Computed values

DFT (r2SCAN) run on AgMgSc3 (No. 63) finished: magnetisation = 0.17 T, spin polarisation at Fermi level = 1 %
DFT (r2SCAN) run on Sc3HfFe8 (R3m) finished: magnetisation = 0.92 T, spin polarisation at Fermi level = 18 %
DFT (r2SCAN) run on LaCaBa2 (No. 99) finished: magnetisation = 0.046 T, spin polarisation at Fermi level = 0.0 %
DFT (r2SCAN) run on Ba2KTeO6 (No. 14) finished: magnetisation = 0.069 T, spin polarisation at Fermi level = -100 %
r²SCAN+U+rVV10 run on C5H6N2NiO6 (No. 2) finished: magnetisation = 0.13 T
DFT (r2SCAN) run on BaSr2PtO6 (P21/c) finished: magnetisation = 0.15 T, spin polarisation at Fermi level = -100 %
DFT (r2SCAN) run on Ni3Sc (No. 166) finished: magnetisation = 0.15 T, spin polarisation at Fermi level = -45 %
DFT (r2SCAN) run on Ni8Sb (I4/mmm) finished: magnetisation = 0.43 T, spin polarisation at Fermi level = -63 %
DFT (r2SCAN) run on Ni5Co4 (No. 87) finished: magnetisation = 1.34 T, spin polarisation at Fermi level = -69 %
r²SCAN+rVV10 run on CrCsP2OS6 (No. 5) finished: magnetisation = 0.13 T
DFT (r2SCAN) run on Mn5Pd6Ge (C2/m) finished: magnetisation = 0.28 T, spin polarisation at Fermi level = -6 %
DFT (r2SCAN) run on CaLa2Rh4Sb3 (P-4m2) finished: magnetisation = 0.027 T, spin polarisation at Fermi level = 24 %
DFT (r2SCAN) run on Cr3Se3S (Cm) finished: magnetisation = 0.86 T, spin polarisation at Fermi level = 100 %
DFT (r2SCAN) run on CuAuO2 (P63/mmc) finished: magnetisation = 0.42 T, spin polarisation at Fermi level = 6 %
r²SCAN+U run on W2AmFrO8 (No. 2) finished: magnetisation = 0.40 T
DFT (r2SCAN) run on EuSnSi3O9 (P-6c2) finished: magnetisation = 0.44 T
r²SCAN+U run on TiMn2CoO6 (No. 146) finished: magnetisation = 0.56 T
r²SCAN+U run on V3PuO9 (No. 15) finished: magnetisation = 0.23 T
DFT (r2SCAN) run on CuPtPd6 (No. 123) finished: magnetisation = 0.22 T, spin polarisation at Fermi level = -48 %
r²SCAN+U run on Sr3Cu3P4O16 (No. 14) finished: magnetisation = 0.034 T
r²SCAN+rVV10 run on EuK2I4 (No. 55) finished: magnetisation = 0.27 T
r²SCAN+U run on Pd3CuAg4O8 (No. 12) finished: magnetisation = 0.048 T, spin polarisation at Fermi level = -55 %
DFT (r2SCAN) run on Ti3Fe2Co (P-3m1) finished: magnetisation = 0.16 T, spin polarisation at Fermi level = 62 %
DFT (r2SCAN) run on Hf2CuF11 (No. 15) finished: magnetisation = 0.13 T
r²SCAN+U run on TiSr2F7 (No. 14) finished: magnetisation = 0.087 T
DFT (r2SCAN) run on Co3YLa7 (No. 156) finished: magnetisation = 0.016 T, spin polarisation at Fermi level = 2 %
r²SCAN+U+rVV10 run on Cr2CaK3Cl9 (No. 164) finished: magnetisation = 0.24 T, spin polarisation at Fermi level = 100 %
DFT (r2SCAN) run on RuSnLi4O6 (No. 5) finished: magnetisation = 0.20 T
DFT (r2SCAN) run on Zr3Ni8Ga (R3m) finished: magnetisation = 0.042 T, spin polarisation at Fermi level = 5 %
DFT (r2SCAN) run on Ir4CoV5 (No. 123) finished: magnetisation = 0.16 T, spin polarisation at Fermi level = 14 %
r²SCAN+rVV10 run on Np2Fr2S5 (No. 64) finished: magnetisation = 0.28 T
DFT (r2SCAN) run on Ti2Cu2Al (P42/mnm) finished: magnetisation = 0.15 T, spin polarisation at Fermi level = -21 %